Computed values

formula, space group, system, functional, remark, principal ¹⁷⁷Hf hyperfine value (smallest in size) [MHz], principal ¹⁷⁷Hf hyperfine value (middle in size) [MHz], principal ¹⁷⁷Hf hyperfine value (largest in size) [MHz]
monoclinic HfO2, "P21/c, monoclinic", "Ti_i center, charge +3, spin 1/2, about C1 symmetry, nucleus: Hf with 7 O at 2.00 to 2.29 Å, 3.17 Å from the atom with the most spin", HSE06, hardly checked against measurements for such a metal; the isotropic part lacks core polarization, 10.0, 10.5, 11.4
HfZrO4, Pc, "vacancy of O next to a vacancy of Zr, polar orthorhombic phase, Hf and Zr in alternate (001) planes, charge -3, spin 1/2, on the O site with 1 Hf and 2 Zr at a mean 2.11 Å, about C1 symmetry, nucleus: Hf with 7 O at 2.03 to 2.28 Å, 3.5 Å from the atom with the most spin", HSE06, the isotropic part lacks core polarization, 25.4, 26.5, 28.1